Relaxed structures from a DFT study of Al on Ga's site at the As core of the 30° Shockley partial in GaAs (F-43m)

They can include metastable forms and reference structures, such as a clean host or a free molecule. Learned potentials proposed many of the starting structures, and made any amorphous part.

The defect in the dipole's cell (AlAs288Ga287, charge +2), relaxed in r2SCAN:
576
Lattice="21.4436 -19.6645 0.9696 20.3312 19.6645 -0.8532 0 0 16.0337" pbc="T T T"
As 12.492 9.407 -0.361
Ga 28.723 10.223 -0.288
As 17.192 6.134 -0.185
As 24.15 6.123 -0.154
Ga 19.512 6.941 -0.154
Ga 26.457 6.936 -0.206
As 19.486 9.396 -0.169
As 26.425 9.388 -0.213
Ga 14.826 10.213 -0.236
Ga 21.802 10.207 -0.164
As 14.853 12.676 -0.208
Ga 24.113 13.478 -0.157
As 21.913 2.852 -0.071
Ga 17.258 3.682 -0.117
Ga 24.219 3.669 -0.096
As 21.803 12.664 -0.13
Ga 17.183 13.486 -0.139
As 17.251 15.945 -0.05
As 24.137 15.933 -0.082
Ga 22.026 0.399 0.048
Ga 19.581 16.778 -0.028
As 12.967 -0.456 0.142
Ga 15.212 0.414 0.054
Ga 26.864 -2.86 0.24
Ga 12.987 -2.917 0.288
As 29.295 -6.937 0.403
As 31.642 -3.589 0.396
Ga 10.73 -6.305 0.469
Ga 31.623 -6.071 0.496
As 10.756 -3.896 0.474
As 8.391 -7.007 0.592
Ga 6.1 -2.899 0.714
Ga 33.996 -2.813 0.859
As 6.14 -0.425 0.855
Ga 3.903 0.446 0.964
As 41.225 -0.422 1.098
Ga 38.934 0.412 1.164
As 4.218 2.888 1.201
As 34.164 -0.371 1.288
Ga 6.578 3.69 1.262
As 6.637 6.146 1.37
Ga 34.49 3.746 1.506
As 34.529 6.188 1.541
Ga 8.983 6.932 1.559
Ga 11.327 10.252 1.618
As 11.422 2.814 1.689
As 32.192 2.99 1.679
As 13.686 6.131 1.721
Ga 29.909 6.995 1.674
As 29.891 9.434 1.693
As 9.581 -0.621 1.763
Ga 13.74 3.674 1.797
As 27.622 6.133 1.79
Ga 16.013 6.945 1.804
As 15.998 9.403 1.782
As 22.959 9.39 1.837
Ga 18.322 10.212 1.832
Ga 25.269 10.201 1.8
As 25.261 12.654 1.829
As 18.431 2.858 1.911
As 25.383 2.855 1.912
Ga 20.744 3.671 1.921
Ga 27.682 3.677 1.853
As 20.677 6.125 1.859
Ga 22.99 6.936 1.85
As 18.337 12.671 1.868
Ga 20.656 13.487 1.884
As 30.044 -0.413 1.956
Ga 25.522 0.401 2.012
As 20.709 15.945 1.971
Ga 23.025 16.776 1.95
As 16.276 -0.415 2.115
As 23.22 -0.419 2.05
Ga 11.764 0.4 2.074
Ga 18.574 0.408 2.071
As 18.73 -16.788 2.21
Ga 21.041 -15.955 2.172
As 21.045 -3.683 2.192
Ga 16.409 -2.868 2.218
Ga 23.359 -2.872 2.195
As 21.109 -13.5 2.254
Ga 16.5 -12.669 2.315
Ga 23.429 -12.681 2.262
As 16.505 -10.219 2.339
As 23.452 -10.225 2.292
Ga 18.814 -9.405 2.294
Ga 25.777 -9.413 2.335
As 18.792 -6.951 2.277
As 25.769 -6.956 2.309
Ga 21.105 -6.138 2.26
As 14.116 -3.704 2.307
As 28.053 -3.681 2.287
Ga 30.374 -2.825 2.324
Ga 14.157 -6.158 2.353
Ga 28.095 -6.137 2.38
Ga 9.556 -3.009 2.406
Ga 32.169 0.65 2.386
As 30.448 -10.258 2.484
Ga 11.877 -9.441 2.468
As 11.862 -6.999 2.495
As 32.792 -6.936 2.535
Ga 7.233 -6.201 2.611
As 7.25 -3.756 2.665
Ga 7.49 0.416 2.744
Ga 35.132 -6.153 2.754
As 35.189 -3.693 2.843
Ga 37.542 -2.892 2.93
As 2.833 -0.423 2.972
Ga 0.55 0.423 3.035
As 37.79 -0.437 3.149
Ga 35.504 0.365 3.256
As 7.796 2.829 3.253
As 35.617 2.854 3.465
Al 10.165 3.582 3.619
As 10.162 6.066 3.594
Ga 33.38 6.988 3.564
As 12.493 9.405 3.649
Ga 31.087 3.845 3.692
As 31.052 6.259 3.682
Ga 12.488 6.931 3.699
Ga 28.736 10.223 3.717
As 14.925 2.854 3.846
As 28.843 2.858 3.845
As 17.187 6.126 3.824
Ga 26.464 6.947 3.799
As 19.487 9.395 3.839
As 26.431 9.399 3.794
Ga 14.823 10.218 3.773
Ga 21.804 10.209 3.844
As 14.844 12.683 3.803
As 21.917 2.854 3.935
Ga 17.251 3.671 3.895
Ga 24.22 3.67 3.91
As 24.158 6.125 3.852
Ga 19.508 6.938 3.856
As 21.815 12.669 3.877
Ga 17.175 13.487 3.874
Ga 24.128 13.487 3.85
As 24.181 15.948 3.924
Ga 22.062 0.402 4.045
Ga 28.916 0.377 3.981
As 17.233 15.946 3.97
Ga 19.56 16.775 3.986
As 19.766 -0.416 4.065
As 26.629 -0.423 4.059
Ga 15.055 0.41 4.089
As 22.184 -16.78 4.173
Ga 17.577 -15.962 4.229
Ga 24.513 -15.948 4.181
As 17.578 -3.689 4.219
As 24.533 -3.69 4.222
Ga 19.881 -2.869 4.188
As 12.73 -0.436 4.197
As 17.642 -13.504 4.304
As 24.585 -13.494 4.27
Ga 19.952 -12.681 4.266
Ga 26.918 -12.682 4.333
As 19.968 -10.224 4.296
Ga 22.286 -9.409 4.292
As 15.329 -6.963 4.342
As 22.268 -6.954 4.274
Ga 17.633 -6.142 4.282
Ga 24.59 -6.145 4.298
Ga 12.94 -2.885 4.3
Ga 26.852 -2.869 4.256
As 13.051 -10.241 4.44
As 26.952 -10.221 4.353
Ga 15.351 -9.412 4.354
As 29.299 -6.934 4.41
As 31.66 -3.586 4.401
Ga 29.286 -9.407 4.462
Ga 10.671 -6.142 4.486
Ga 31.629 -6.07 4.502
As 10.636 -3.662 4.498
As 8.383 -6.993 4.6
Ga 6.17 -2.901 4.717
As 6.415 -0.437 4.815
Ga 34.038 -2.849 4.853
Ga 4.091 0.42 4.935
Ga 32.253 0.646 4.869
As 41.153 -0.423 5.127
Ga 38.864 0.416 5.206
As 4.248 2.876 5.2
As 34.379 -0.436 5.284
Ga 6.596 3.68 5.255
As 6.647 6.141 5.365
Ga 34.51 3.752 5.484
As 34.537 6.191 5.55
As 32.229 2.971 5.643
Ga 8.988 6.933 5.557
Ga 11.327 10.254 5.625
As 11.385 2.783 5.712
As 13.674 6.114 5.734
Ga 29.904 7.004 5.712
As 29.89 9.44 5.713
Ga 13.723 3.65 5.817
Ga 27.673 3.682 5.831
As 27.617 6.137 5.799
Ga 16.005 6.935 5.812
As 15.994 9.395 5.787
As 22.958 9.388 5.845
Ga 18.32 10.207 5.839
Ga 25.268 10.197 5.809
As 25.256 12.648 5.843
As 18.437 2.858 5.917
As 25.376 2.854 5.921
Ga 20.748 3.671 5.928
As 20.679 6.124 5.866
Ga 22.992 6.934 5.855
As 18.34 12.666 5.872
Ga 20.659 13.486 5.888
Ga 23.033 16.782 5.943
As 30.243 -0.356 5.952
Ga 18.593 0.408 6.043
As 20.717 15.945 5.968
As 16.302 -0.42 6.062
As 23.193 -0.422 6.077
Ga 25.485 0.4 6.05
As 18.716 -16.786 6.223
Ga 21.031 -15.952 6.184
As 21.041 -3.685 6.207
Ga 16.411 -2.873 6.211
Ga 23.354 -2.874 6.207
As 21.104 -13.497 6.264
Ga 16.506 -12.666 6.321
Ga 23.424 -12.674 6.272
As 23.453 -10.218 6.3
Ga 18.815 -9.404 6.305
Ga 25.78 -9.405 6.345
As 18.79 -6.951 6.291
As 25.778 -6.946 6.317
Ga 14.162 -6.162 6.347
Ga 21.103 -6.139 6.272
As 14.119 -3.709 6.285
As 28.077 -3.661 6.291
Ga 30.403 -2.789 6.322
Ga 11.627 0.383 6.272
As 16.506 -10.216 6.352
Ga 11.877 -9.445 6.443
As 11.865 -7.003 6.436
Ga 28.107 -6.123 6.387
As 30.45 -10.257 6.491
As 32.789 -6.934 6.546
Ga 7.227 -6.213 6.629
Ga 9.523 -3.007 6.622
As 7.224 -3.772 6.711
Ga 35.127 -6.151 6.774
As 35.174 -3.69 6.879
As 2.872 -0.415 6.911
Ga 7.351 0.439 6.944
Ga 37.522 -2.88 6.951
Ga 0.582 0.424 6.991
As 37.706 -0.419 7.205
As 9.516 -0.613 7.253
Ga 35.408 0.44 7.344
As 7.758 2.857 7.285
As 35.599 2.899 7.485
Ga 10.15 3.605 7.633
As 10.154 6.084 7.605
Ga 33.373 6.993 7.571
Ga 31.088 3.727 7.679
As 31.071 6.179 7.681
Ga 12.487 6.934 7.708
As 12.492 9.407 7.656
Ga 28.723 10.223 7.729
As 28.816 2.882 7.843
As 17.192 6.134 7.831
Ga 26.457 6.936 7.811
As 19.486 9.396 7.848
As 26.425 9.388 7.804
Ga 14.826 10.213 7.781
As 14.853 12.676 7.808
Ga 29.002 0.437 7.916
As 14.947 2.853 7.853
As 21.912 2.852 7.946
Ga 17.259 3.682 7.899
Ga 24.219 3.669 7.92
As 24.15 6.123 7.863
Ga 19.512 6.941 7.863
Ga 21.802 10.207 7.853
As 21.803 12.664 7.887
Ga 17.183 13.486 7.877
Ga 24.113 13.478 7.859
As 24.137 15.934 7.935
As 26.701 -0.411 8.036
As 17.251 15.945 7.966
Ga 19.581 16.778 7.989
As 19.724 -0.415 8.084
Ga 15.214 0.414 8.071
Ga 22.027 0.399 8.065
As 22.193 -16.781 8.171
Ga 17.577 -15.958 8.245
Ga 24.522 -15.951 8.179
As 17.562 -3.684 8.23
As 24.543 -3.683 8.228
Ga 19.868 -2.867 8.197
As 12.968 -0.456 8.16
As 17.641 -13.501 8.315
As 24.589 -13.497 8.27
Ga 19.952 -12.68 8.277
Ga 26.924 -12.692 8.334
As 19.972 -10.224 8.305
Ga 22.289 -9.407 8.302
As 22.275 -6.951 8.282
Ga 17.621 -6.139 8.293
Ga 24.596 -6.139 8.305
Ga 12.987 -2.918 8.305
Ga 26.864 -2.86 8.257
As 13.03 -10.222 8.449
As 26.953 -10.228 8.359
Ga 15.339 -9.412 8.363
As 15.314 -6.959 8.354
As 29.295 -6.937 8.42
As 31.642 -3.589 8.413
Ga 29.285 -9.411 8.469
Ga 10.73 -6.305 8.486
Ga 31.623 -6.071 8.513
As 10.757 -3.896 8.491
As 8.391 -7.007 8.609
Ga 6.1 -2.899 8.731
Ga 33.996 -2.813 8.875
As 6.141 -0.425 8.872
Ga 3.903 0.447 8.981
As 41.225 -0.422 9.115
Ga 38.934 0.413 9.18
As 4.22 2.888 9.219
As 34.163 -0.371 9.305
Ga 6.582 3.691 9.281
As 6.637 6.147 9.386
Ga 34.49 3.746 9.523
As 34.529 6.188 9.558
Ga 8.982 6.931 9.574
Ga 11.327 10.252 9.634
As 11.425 2.811 9.7
As 32.192 2.989 9.696
As 13.687 6.132 9.738
Ga 29.909 6.995 9.69
As 29.892 9.434 9.71
As 9.581 -0.621 9.78
Ga 13.741 3.675 9.815
As 27.622 6.133 9.807
Ga 16.014 6.945 9.821
As 15.998 9.403 9.798
Ga 18.322 10.212 9.849
Ga 25.269 10.201 9.817
As 25.261 12.654 9.846
As 18.431 2.858 9.928
As 25.383 2.855 9.929
Ga 20.744 3.671 9.938
Ga 27.682 3.677 9.869
As 20.677 6.125 9.876
Ga 22.99 6.936 9.867
As 22.959 9.39 9.854
As 18.337 12.671 9.885
Ga 20.657 13.487 9.901
As 30.044 -0.413 9.973
Ga 25.522 0.401 10.029
As 20.709 15.945 9.988
Ga 23.025 16.776 9.967
As 16.276 -0.415 10.132
As 23.22 -0.419 10.067
Ga 11.764 0.397 10.093
Ga 18.575 0.408 10.088
As 18.73 -16.788 10.227
Ga 21.041 -15.955 10.189
As 21.045 -3.683 10.209
Ga 16.409 -2.868 10.235
Ga 23.359 -2.872 10.211
As 21.109 -13.5 10.271
Ga 16.5 -12.669 10.331
Ga 23.429 -12.681 10.279
As 23.452 -10.225 10.309
Ga 18.814 -9.405 10.31
As 18.792 -6.951 10.293
As 25.769 -6.956 10.326
Ga 21.105 -6.138 10.277
As 14.116 -3.704 10.324
As 28.053 -3.681 10.304
Ga 30.374 -2.825 10.34
As 16.505 -10.219 10.356
Ga 25.778 -9.413 10.352
Ga 14.157 -6.158 10.37
Ga 28.095 -6.137 10.397
Ga 9.556 -3.009 10.422
Ga 32.169 0.65 10.402
As 30.449 -10.258 10.502
Ga 11.877 -9.442 10.485
As 11.862 -6.999 10.512
As 32.792 -6.935 10.552
Ga 7.233 -6.201 10.627
As 7.25 -3.756 10.681
Ga 35.132 -6.153 10.771
Ga 7.494 0.418 10.761
As 35.189 -3.693 10.86
Ga 37.542 -2.892 10.947
As 2.833 -0.423 10.989
Ga 0.55 0.423 11.052
As 37.79 -0.437 11.166
Ga 35.504 0.365 11.272
As 7.795 2.83 11.274
As 35.617 2.854 11.481
Ga 10.169 3.589 11.626
As 10.162 6.073 11.611
Ga 33.38 6.988 11.581
Ga 31.087 3.845 11.709
As 31.052 6.259 11.699
Ga 12.49 6.931 11.716
As 12.492 9.406 11.666
Ga 28.736 10.223 11.734
As 17.187 6.127 11.841
Ga 26.464 6.947 11.816
As 26.431 9.399 11.811
Ga 14.823 10.218 11.79
As 14.844 12.683 11.82
As 14.925 2.855 11.863
As 28.843 2.858 11.862
Ga 17.251 3.671 11.912
Ga 24.22 3.67 11.927
As 24.158 6.125 11.869
Ga 19.508 6.938 11.872
As 19.487 9.396 11.856
Ga 21.804 10.209 11.861
As 21.815 12.669 11.894
Ga 17.175 13.487 11.891
Ga 24.129 13.487 11.867
As 24.181 15.948 11.94
Ga 28.916 0.377 11.998
As 21.917 2.854 11.952
As 17.233 15.946 11.987
Ga 19.56 16.775 12.003
As 19.766 -0.416 12.082
As 26.629 -0.423 12.076
Ga 15.055 0.411 12.105
Ga 22.062 0.402 12.062
As 22.184 -16.78 12.189
Ga 17.577 -15.962 12.245
Ga 24.514 -15.948 12.198
As 17.578 -3.689 12.236
As 24.533 -3.69 12.239
Ga 19.881 -2.869 12.204
As 12.731 -0.435 12.215
As 17.642 -13.504 12.32
As 24.586 -13.494 12.287
Ga 19.952 -12.681 12.282
Ga 26.919 -12.682 12.35
As 19.968 -10.224 12.312
Ga 22.286 -9.409 12.309
As 22.268 -6.954 12.291
Ga 17.633 -6.142 12.299
Ga 24.59 -6.145 12.315
Ga 12.94 -2.884 12.317
Ga 26.852 -2.869 12.273
As 26.952 -10.221 12.37
Ga 15.351 -9.412 12.371
As 15.329 -6.963 12.359
As 29.299 -6.934 12.427
As 31.66 -3.586 12.418
As 13.051 -10.241 12.457
Ga 29.287 -9.407 12.479
Ga 10.671 -6.142 12.503
Ga 31.629 -6.069 12.519
As 10.636 -3.662 12.515
As 8.383 -6.993 12.617
Ga 6.17 -2.901 12.733
As 6.416 -0.437 12.831
Ga 34.038 -2.849 12.87
Ga 32.253 0.646 12.886
Ga 4.092 0.42 12.952
As 41.153 -0.423 13.144
Ga 38.864 0.416 13.223
As 4.248 2.876 13.217
As 34.379 -0.436 13.3
Ga 6.597 3.68 13.275
As 6.647 6.141 13.383
Ga 34.51 3.752 13.501
As 34.537 6.191 13.567
Ga 8.987 6.931 13.576
Ga 11.327 10.255 13.642
As 11.383 2.787 13.731
As 32.229 2.971 13.66
Ga 29.904 7.004 13.729
As 29.89 9.441 13.73
Ga 13.721 3.651 13.833
Ga 27.673 3.682 13.848
As 13.674 6.114 13.751
As 27.617 6.138 13.816
Ga 16.005 6.935 13.829
As 15.994 9.396 13.804
Ga 25.268 10.196 13.826
As 18.437 2.858 13.934
As 25.376 2.855 13.938
Ga 20.748 3.671 13.945
As 20.679 6.124 13.883
Ga 22.991 6.934 13.872
As 22.958 9.388 13.862
Ga 18.32 10.207 13.856
As 25.256 12.648 13.86
As 18.34 12.666 13.889
Ga 20.659 13.486 13.905
As 30.243 -0.356 13.969
As 20.717 15.945 13.985
Ga 23.033 16.782 13.96
As 16.301 -0.42 14.079
As 23.193 -0.422 14.094
Ga 18.593 0.408 14.06
Ga 25.485 0.4 14.067
As 18.716 -16.786 14.24
Ga 21.031 -15.952 14.201
As 21.041 -3.685 14.224
Ga 16.411 -2.873 14.228
Ga 23.354 -2.874 14.224
As 21.104 -13.497 14.281
Ga 16.506 -12.666 14.338
Ga 23.424 -12.674 14.289
As 23.453 -10.218 14.317
Ga 18.815 -9.404 14.322
As 18.79 -6.951 14.308
As 25.778 -6.947 14.334
Ga 21.103 -6.139 14.289
As 14.118 -3.709 14.302
As 28.077 -3.661 14.308
Ga 30.403 -2.789 14.339
Ga 11.624 0.386 14.288
As 16.506 -10.216 14.368
Ga 25.78 -9.406 14.362
Ga 14.162 -6.162 14.364
Ga 28.107 -6.123 14.404
As 30.451 -10.258 14.508
Ga 11.877 -9.444 14.46
As 11.865 -7.003 14.453
As 32.789 -6.934 14.563
Ga 7.227 -6.213 14.646
Ga 9.523 -3.008 14.639
As 7.224 -3.773 14.728
Ga 35.127 -6.151 14.791
As 35.174 -3.69 14.896
As 2.872 -0.415 14.928
Ga 37.522 -2.88 14.968
Ga 0.582 0.424 15.008
Ga 7.351 0.439 14.96
As 37.706 -0.419 15.222
As 9.515 -0.615 15.269
As 7.759 2.856 15.303
Ga 35.408 0.44 15.36
As 35.599 2.899 15.502
Ga 10.151 3.605 15.65
As 10.153 6.084 15.623
Ga 33.373 6.994 15.588
Ga 31.088 3.727 15.696
As 31.071 6.179 15.698
Ga 12.486 6.934 15.725
Ga 29.002 0.437 15.933
As 14.946 2.853 15.869
As 28.816 2.882 15.86
As 19.723 -0.415 16.1
As 26.701 -0.411 16.053
As 22.192 -16.781 16.188
Ga 24.521 -15.951 16.195
As 17.561 -3.684 16.247
As 24.543 -3.683 16.245
Ga 19.867 -2.867 16.214
Ga 17.577 -15.957 16.262
As 17.641 -13.5 16.332
As 24.589 -13.497 16.286
Ga 19.952 -12.68 16.294
As 19.972 -10.224 16.322
Ga 22.289 -9.407 16.319
As 22.275 -6.951 16.299
Ga 17.621 -6.139 16.309
Ga 24.596 -6.139 16.322
Ga 26.924 -12.693 16.351
As 26.953 -10.229 16.376
Ga 15.339 -9.411 16.38
As 15.314 -6.959 16.371
As 13.03 -10.221 16.466
Ga 29.286 -9.411 16.486
